We ran r²SCAN+rVV10 on the (0001) surface of SrPdAs (P63/mmc) and found that its surface energy per unit area is 1.3 J m-2. When trigonal mercuric chloride (P-3m1, no. 164) is calculated with rev-vdW-DF2, the density is 5.83 g cm⁻³ and the energy relative to competing phases is 36 meV atom⁻¹. Experiment gives HgCl2 (orthorhombic, Pnma) a density of 5.44 g/cm³ (298 K). We ran r²SCAN+rVV10 on CaAlSnH (P3m1) and found that its density is 3.80 g cm⁻³ and its cohesive energy is 3.40 eV atom⁻¹. When trigonal ordered Rb$_{0.5}$Na$_{1.5}$ThP$_2$ (P-3m1, no. 164) is calculated with r²SCAN+rVV10, the average volume per atom is 28 A^3/atom. When CoRh3O6 (P21) is calculated with DFT (r2SCAN), the total magnetic moment per atom is 0.0 Bohr magnetons per atom. When Be3Te2Br2 (I-42d) is calculated with r²SCAN+rVV10, the ΔH$_f$ is -0.7 eV atom⁻¹. We ran DFT (r2SCAN) on trigonal barium zincate (P3$_1$21, no. 152) and found that its density is 5.80 g cm⁻³, its energy relative to competing phases is -11 meV atom⁻¹ and its cohesive energy is 4.56 eV atom⁻¹. We ran DFT (r2SCAN) on antiperovskite Mn$_3$RhN (Pm-3m, no. 221) and found that its ΔH$_f$ is -0.5 eV atom⁻¹.